When a Cl dopant on a S site neighboring a Nb dopant on a Mo site in 2H-molybdenum disulfide in P6$_3$/mmc, #194 (2H polytype, at the measured lattice, charge 0, atom: Cl with 2 Mo at 2.47 Å, 1 Nb at 2.50 Å and 5 S at 3.17 to 3.19 Å, part of the defect) is calculated with r2SCAN ΔSCF (remark: such values missed their lab check, which had only other elements), the core-level Cl 2p binding-energy shift (relative to Cl on S's site at charge +1) is -0.50 eV, the initial-state part of the Cl 2p shift (relative to Cl on S's site at charge +1) is -0.58 eV and the final-state (screening) part of the Cl 2p shift (relative to Cl on S's site at charge +1) is 0.08 eV.
We ran r2SCAN ΔSCF on Cl on C's site next to Ga on Si's site in 4H-SiC in P63mc (4H polytype, charge 0, on the Si site with 4 C at 1.89 to 1.90 Å and the C site with 4 Si at 1.88 to 1.90 Å, atom: Cl with 3 Si at 2.21 to 2.58 Å and 1 Ga at 2.35 Å, part of the defect) (remark: such values missed their lab check, which had only other elements) and found that its core-level Cl 2p binding-energy shift (relative to Cl on C's site at charge +3) is -1.79 eV, its initial-state part of the Cl 2p shift (relative to Cl on C's site at charge +3) is -1.85 eV and its final-state (screening) part of the Cl 2p shift (relative to Cl on C's site at charge +3) is 0.06 eV.